Calculated properties

Sc4Si3 (I-43d), As substituting for Si, 1 in 12 / rev-vdW-DF2 (remark: doubtful: it includes the strain energy of another functional's geometry) / energy of substitution: -1.25 eV